Calculated properties

At the rVV10 level, a sheet of BiNO4 in Aem2 (1 layer) shows a formation energy of -0.76 eV per atom. According to r2SCAN, thortveitite-type Mn2V2O7 has a formation energy of -2.43 eV per atom.